{"formula": "PdAuIn2", "sg": "P-3m1", "case": "-3% biaxial strain in the (0001) plane", "xc": "PET-OMat-S (machine-learned potential)", "lowest optical phonon at the zone centre (negative if imaginary) [cm⁻¹]": 84.93}
{"formula": "intermetallic MoMnFeAl", "sg": "P4mm, no. 99", "xc": "HSEsol", "volume [Å³/atom]": 12}
{"formula": "Pd3Nb2O8", "sg": "P-1", "xc": "BEEF-vdW", "mean electron mass [m_e]": 1.87}
{"formula": "ordered V₂Te₀.₅Se₀.₅", "sg": "Imma, no. 74", "xc": "HSE06+D3(BJ)", "energy of formation [eV/atom]": -0.4}
{"formula": "Ba₂ZnF₆ (barium zinc fluoride)", "sg": "P3̄m1, no. 164", "xc": "r2SCAN", "volume [Å³/atom]": 14}
{"formula": "Ba₂LaNbO₆ (barium lanthanum niobium oxide)", "sg": "I4/m, no. 87", "case": "ε_[100] = +0.8%, uniaxial", "xc": "HSE06", "lattice constant c [Å]": 8.718, "density [g/cm³]": 6.219, "mean distance to the nearest neighbour [Å]": 2.186, "shortest distance from La to its first shell of neighbours [Å]": 2.364, "longest distance from La to its first shell of neighbours [Å]": 2.391, "mean transverse strain [%]": -0.240}
{"formula": "K₂HfCl₄Br₂", "sg": "I4/m, no. 87", "xc": "PET-OMAD-S (machine-learned potential)", "elastic constant C44 [GPa]": 4.74, "Poisson's ratio (Hill average)": 0.302, "longitudinal speed of sound in a polycrystal [km/s]": 2.221, "transverse speed of sound in a polycrystal [km/s]": 1.182, "elastic Debye temperature [K]": 127.8}
{"formula": "Al3In3SbAs5", "sg": "Cm", "xc": "r2SCAN", "hole mass (harmonic mean over directions) [m_e]": 0.193, "highest zone-centre vibration of the computed cell [cm⁻¹]": 360.3, "energy of mixing from In6SbAs5 and Al6SbAs5 in the Cm structure [meV/atom]": -3.260}
{"formula": "C15b Laves phase MgCu₄Sn", "case": "biaxially strained by -2% in the (001) plane", "xc": "PBEsol", "volume [Å³/atom]": 14}
{"formula": "Bi₄Sb₂S₃", "sg": "P3̄m1, no. 164", "xc": "HSE06+D3(BJ)", "calculated band gap [eV]": 0.7}
{"formula": "intermetallic MgHfZnGa", "sg": "Pmmm, no. 47", "case": "+2.25% biaxial (010) strain at constant perpendicular cell length", "xc": "mBEEF", "density of states within about 0.2 eV of the Fermi level [states/eV per atom]": 0.343, "mean Fermi velocity [10⁵ m/s]": 6.349, "energy relative to the unstrained cell [meV/atom]": 12.53, "mean in-plane stress, positive in tension [GPa]": 3.975}
{"formula": "Mg2SiGeBi4", "sg": "I-4", "case": "on the lattice of Mg2SiGeSb4", "xc": "B1WC", "calculated band gap [eV]": 0.1}
{"formula": "CsAgO₂ (cesium silver oxide)", "sg": "C2/c, no. 15", "xc": "r2SCAN+D4", "hole mass (harmonic mean over directions) [m_e]": 2.740}
{"formula": "ordered Cd₀.₂₅Hg₀.₇₅O", "sg": "Pm, no. 6", "case": "biaxially strained by -2% in the (010) plane", "xc": "HSE06+D3(BJ)", "remark": "without LO-TO splitting", "top optical phonon [cm-1]": 640}
{"formula": "NaBO₂", "sg": "Cc, no. 9", "xc": "M11", "calculated band gap [eV]": 10.9}
{"formula": "Rb₂KAu₃As₂ (rubidium potassium gold arsenide)", "sg": "R3̄m, no. 166", "case": "pressure: 2 GPa", "xc": "HSE06", "volume [Å³/atom]": 28}